titanium dioxide in P3₁21, uniaxial [0001] strain of -1.5% by MACE-MPA-0 (machine-learned potential) => energy difference ΔE with respect to the unstrained lattice 0.612 meV/atom, tension-positive uniaxial stress -0.657 GPa
Pb₄As in I4/mmm, shear strain of +4.5% between the [100] and [001] directions by SevenNet-0 (machine-learned potential) => energy difference ΔE with respect to the unstrained lattice 1.324 meV/atom, σ_shear 0.312 GPa
Hf₂Zr₂C₃N in R3̄m, -0.5% (0001) biaxial strain by PET-OMat-S (machine-learned potential) => energy difference ΔE with respect to the unstrained lattice 0.980 meV/atom, mean in-plane normal stress in the tension-positive convention -2.527 GPa
sodium nitrite in Imm2, +2% uniaxial deformation along [010], cell otherwise fixed by PBEsol+D3 => energy difference ΔE with respect to the unstrained lattice 1.128 meV/atom, tension-positive uniaxial stress 1.332 GPa
TaNbAsP in Imm2, uniaxial [100] strain of +1.5% by PET-MAD-S 1.6 (machine-learned potential) => energy difference ΔE with respect to the unstrained lattice 2.605 meV/atom, tension-positive uniaxial stress 3.346 GPa
Ti₃Cu₂Al₂ in I4mm, -4.5% (001) biaxial strain by EAM (force field) (remark: doubtful: it relaxed to a cell whose proportions differ from the given one's by over 8%) => energy difference ΔE with respect to the unstrained lattice 18.70 meV/atom, mean in-plane normal stress in the tension-positive convention -4.891 GPa
GaAl in R-3m, -3% biaxial strain in the (0001) plane by rSCAN (remark: doubtful: the k-mesh, or the interpolation on it, may be too coarse) => energy difference ΔE with respect to the unstrained lattice 1.532 meV/atom, mean in-plane normal stress in the tension-positive convention -0.425 GPa
BiSb₃Se₂Te₄, ultrathin sheet, uniaxially strained in-plane by +0.8%, normal to a shortest lattice vector by PET-OMAD-S (machine-learned potential) => energy difference ΔE with respect to the unstrained lattice 0.278 meV/atom, uniaxial stress (tension positive) 0.365 N/m
SiGe in R-3m, +2% uniaxial strain along [11-20] by GFN1-xTB (tight binding) => energy difference ΔE with respect to the unstrained lattice 2.842 meV/atom, tension-positive uniaxial stress 1.962 GPa
Al₂NP in P3m1, -1.2% (0001) biaxial strain by PET-OMat-S (machine-learned potential) => energy difference ΔE with respect to the unstrained lattice 2.622 meV/atom, mean in-plane normal stress in the tension-positive convention -2.265 GPa
Sb₃GaSe₄Te₂, ultrathin sheet, biaxially strained in plane by +6% by PET-OMAD-S+D3(BJ) (machine-learned potential) => energy difference ΔE with respect to the unstrained lattice 23.10 meV/atom, mean in-plane 2D stress (positive = tensile) 2.375 N/m
InAlPAs in Pmm2, -0.75% (001) biaxial strain by MACE-MPA-0 (machine-learned potential) => energy difference ΔE with respect to the unstrained lattice 0.709 meV/atom, mean in-plane normal stress in the tension-positive convention -0.617 GPa
niobium-tin in Pm3̄m, under biaxial strain of -1.5% in the (111) plane, other dimensions fixed by SevenNet-l3i5 (machine-learned potential) => energy difference ΔE with respect to the unstrained lattice 9.301 meV/atom, mean in-plane normal stress in the tension-positive convention -5.397 GPa
ZrSnSe₃Te, ultrathin sheet, biaxially strained in plane by +1.5% by PET-OMAD-S (machine-learned potential) => energy difference ΔE with respect to the unstrained lattice 3.820 meV/atom, mean in-plane 2D stress (positive = tensile) 0.923 N/m
germanium carbide in P3m1, under biaxial strain of -4.5% in the (0001) plane, other dimensions fixed by MACE-MPA-0 (machine-learned potential) => energy difference ΔE with respect to the unstrained lattice 73.28 meV/atom, mean in-plane normal stress in the tension-positive convention -22.94 GPa
LuCu4Al8 in I4/mmm, +1% biaxial strain in the (001) plane, other dimensions held by PET-MAD-S 1.6 (machine-learned potential) => energy difference ΔE with respect to the unstrained lattice 2.166 meV/atom, mean in-plane normal stress in the tension-positive convention 2.315 GPa